DFT results

With DFT-PBEsol, we obtain for niobium molybdenum nitride (NbMoN2) [P-3m1, #164] (remark: doubtful: it includes the strain energy of another functional's geometry) an enthalpy of formation of -0.93 eV/atom.
With rev-vdW-DF2, we obtain for Sc2Ge3Se6 [R3m, #160] a cell volume per atom of 23.7 Å3/atom.